compound  symmetry  functional  remark  result  experimental value
TlMnSnCl5  C2/c  DFT-HSE06  -  calculated band gap 3.77 eV  -
MgCoGe  Pnma  DFT-r2SCAN  -  states at the Fermi level 0.37 per eV per atom  -
B1 AlN  -  DFT-r2SCAN  -  mean Bader basin volume (Al) 3.2 Å³; mean Bader basin volume (N) 13.2 Å³  -
Ca3Mg2Au4  C2/m  DFT-r2SCAN  -  colour CIELAB (L*) 86; colour CIELAB (a*) -4; colour CIELAB (b*) 8; colour CIELAB (C*) 10  -
La₂SF₄  P4₂/mnm  DFT-r2SCAN  -  elastic constant (C11) 121 GPa; elastic constant (C12) 93.4 GPa; elastic constant (C13) 74.4 GPa; elastic constant (C33) 195 GPa; elastic constant (C44) 54.4 GPa; elastic constant (C66) 43.5 GPa  -
La₂IrPtC  P4/mmm  DFT-r2SCAN  -  elastic constant (C11) 177 GPa; elastic constant (C12) 68.2 GPa; elastic constant (C13) 47.4 GPa; elastic constant (C33) 423 GPa; elastic constant (C44) 13.6 GPa; elastic constant (C66) 37.6 GPa  -
IrAu₄Zn₅  P4/mmm  DFT-r2SCAN  -  formation energy -0.23 eV per atom  -
Cs₂MnPo₂S₆  P6₃/mcm  r2SCAN+rVV10  -  volume 29.8 Å³ per atom  -
IrIn₃  Pnma  DFT-r2SCAN  -  nearest neighbours (Ir–In) 2.76 Å  -
Nb₂W₃Mo₂  R3̄m  DFT-r2SCAN  metallic, and in good metals electrons carry most of the heat  electronic thermal conductivity by Wiedemann Franz at 300 K 130 W/(m K); bulk over shear modulus 2.29; longitudinal sound speed 5.57 km/s; transverse sound speed 2.93 km/s; mean sound speed 3.27 km/s; Debye temperature 384 K; minimum lattice thermal conductivity 0.99 W/(m K)  -
Mo2N  I41/amd  DFT-r2SCAN  -  reflectance (450 nm) 57 %; reflectance (550 nm) 58 %; reflectance (633 nm) 53 %; reflectance (650 nm) 53 %  -
In  Fddd  DFT-r2SCAN  -  nearest neighbours (In–In) 3.22 Å  -
Ag₃OF₂  C2/m  DFT-r2SCAN  -  largest spin moment within a sphere 0.34 μB  -
ZrRh₂  Pnma  DFT-r2SCAN  -  permittivity at 633 nm (ε1) 2.2; permittivity at 633 nm (ε2) 25  -
TbCu₄Al₈  I4/mmm  DFT-r2SCAN  -  reflectance (450 nm) 66 %; reflectance (550 nm) 64 %; reflectance (633 nm) 63 %; reflectance (650 nm) 63 %  -
Na3Ag5F8  R-3m  DFT-r2SCAN  -  nearest neighbours (Na–F) 2.29 Å; nearest neighbours (Ag–F) 2.40 Å  -
Rb2VI2Cl4  I4/mmm  r2SCAN+U+rVV10 shifted to the HSE06 gap  -  refractive index at long wavelengths 2.13; electronic permittivity 4.55; refractive index at 589 nm 1.83; birefringence at long wavelengths 0.174; birefringence at 589 nm 0.325; onset of direct absorption at 1 per μm 1.56 eV  -
MnSb₃  Im3̄  r2SCAN+rVV10  -  volume 27.2 Å³ per atom  -
PdSn(BO₃)₂  P1̄  r2SCAN + spin-orbit coupling  -  valence spin splitting 0.00 meV; valence spin splitting coefficient α 0.00 eV Å; conduction spin splitting 0.00 meV; conduction spin splitting coefficient α 0.00 eV Å  -
Sr₂PI  R3̄m  r2SCAN + spin-orbit coupling  -  valence spin splitting 0.00 meV; valence spin splitting coefficient α 0.00 eV Å; conduction spin splitting 0.00 meV; conduction spin splitting coefficient α 0.00 eV Å  -
Hf₅Ru₆Sn  Immm  DFT-r2SCAN  -  absorption of a small sphere in water (400 to 700 nm) 8.9 μm²/μm³; absorption of a small sphere in water (700 to 1350 nm) 3.2 μm²/μm³  -
α-Si₃N₄  P31c  DFT-r2SCAN  -  bulk modulus 240 GPa  bulk modulus = 248 GPa (α, polycrystal)
Y₃Ir₂Si  Pnma  DFT-r2SCAN  -  states at the Fermi level per eV per atom of its element (Y 4d) 0.74; states at the Fermi level per eV per atom of its element (Ir 5d) 0.35; states at the Fermi level per eV per atom of its element (Si 3p) 0.50  -
La₅Sn₂C₂  Pbam  DFT-r2SCAN  -  bulk modulus 52 GPa  -